Calculations on Ti2ZnZr2 (space group Cmmm, No. 65) with PBEsol yield a bulk modulus of 106 GPa.
With CHGNet 0.3.0 (machine-learned potential), we obtain for KS2Y (space group R-3m, No. 166) (keeping the KLaS2 lattice) a bulk modulus of 18 GPa.
With r2SCAN, we obtain for MgS4Sn3 (space group R-3m, No. 166) (keeping the MgPb3S4 lattice) a bulk modulus of 49 GPa.
With PET-OMat-S (machine-learned potential), we obtain for Ca8Zn6CdGa (space group Cmmm) a bulk modulus of 32 GPa.
With PET-MAD-S 1.6 (machine-learned potential), we obtain for Cd4Si2Sr3 (space group C2/m, No. 12) a bulk modulus of 40 GPa.
Calculations on BeCd3Mg2Te6 (space group P3m1, No. 156) with PBEsol yield a bulk modulus of 41 GPa.
Calculations on InBPSb (space group P3m1) with PBEsol yield a bulk modulus of 77 GPa.
With MACE-MPA-0 (machine-learned potential), we obtain for ScHf4Fe5 (space group P4/mmm) a bulk modulus of 145 GPa.
With MACE-MPA-0 (machine-learned potential), we obtain for AlMo3 (space group Immm, No. 71) a bulk modulus of 240 GPa.
Calculations on Lu3Ru2Zn4 (space group C2/m, No. 12) (keeping the La3Ru2Zn4 lattice) with PBEsol yield a bulk modulus of 30 GPa.
With GFN1-xTB (tight binding), we obtain for Pb4MgSeTe4 (space group I4/mmm) a bulk modulus of 84 GPa.
With PET-OMAD-S (machine-learned potential), we obtain for Al4BSb5 (space group I-4m2, No. 119) a bulk modulus of 56 GPa.